DFT results

Within r2SCAN molecular dynamics, the recoil ejection of ZnCl from the surface of initially bare wurtzite ZnO(10-10), then modified (O replaced by 2 Cl: 0.7 per nm²) (kick along the outward normal to the group ZnCl as a whole with ligands that it shared with its neighbours, which has 2 Zn-O, 1 Zn-Cl and 1 Cl-Zn bonds to the surface and whose Zn lies 1.71 Å below the highest atom, 1.34 nm² cell at 0 K, one trajectory after a recoil of 7.225 eV, the departing fragment being the kicked atoms with any ligands that hung on them, less any that have broken away) (remark: may be off, as the trajectory didn't conserve energy well) is found to have a surface-normal kinetic energy of the escaping fragment at 15.16 fs of 6.18 eV, a surface-normal kinetic energy of the escaping fragment at 31.61 fs of 4.52 eV, a surface-normal kinetic energy of the escaping fragment at 49.61 fs of 3.09 eV, a surface-normal kinetic energy of the escaping fragment at 70.61 fs of 1.89 eV, a surface-normal kinetic energy of the escaping fragment at 103.6 fs of 0.74 eV and a surface-normal kinetic energy of the escaping fragment at 157.6 fs of 0.65 eV.
The recoil ejection of SiH from the surface of (2×1)-reconstructed silicon (100) surface with one hydrogen atom bonded to each dimer atom (kick 50° from the outward normal at a random open azimuth to the group SiH as a whole, which has 3 Si-Si bonds to the surface and whose Si lies 1.39 Å below the highest atom, 1.18 nm² cell at 0 K, one trajectory after a recoil of 10.14 eV, the departing fragment being the kicked atoms with any ligands that hung on them, less any that have broken away) was studied in r2SCAN molecular dynamics, where its surface-normal kinetic energy of the escaping fragment at 10.08 fs equals 3.59 eV, its surface-normal kinetic energy of the escaping fragment at 21.02 fs equals 2.41 eV, its surface-normal kinetic energy of the escaping fragment at 36.19 fs equals 1.21 eV, its surface-normal kinetic energy of the escaping fragment at 56.91 fs equals 0.70 eV, its surface-normal kinetic energy of the escaping fragment at 80.11 fs equals 0.73 eV and its surface-normal kinetic energy of the escaping fragment at 105.1 fs equals 0.44 eV.